Calculated properties

CsLa7As4Te2Se (I-4m2)
functional: r2SCAN+rVV10
ΔE_f: -1.76 eV per atom

LiMgAlSi3As6 (P2_1)
functional: HSEsol
ΔE_f: -0.36 eV per atom

TiWN3 (Cmcm)
functional: DFT (PBEsol)
ΔE_f: -0.93 eV per atom

Cs2PbSnBr2Cl4 (P21/m)
functional: r2SCAN+rVV10
ΔE_f: -1.65 eV per atom

CsLiMg3(BF4)8 (P-3)
functional: r2SCAN meta-GGA
ΔE_f: -3.27 eV per atom

SrPbSe2 (Fd-3m)
functional: HSEsol
ΔE_f: -1.43 eV per atom

emplectite BiCuS2
functional: r2SCAN+rVV10
ΔE_f: -0.37 eV per atom
experiment: formation enthalpy -138.2 kJ/mol, or -0.3581 eV/atom (298 K, EMF)

MgNi2O4 (P4122)
functional: r2SCAN+U
ΔE_f: -1.56 eV per atom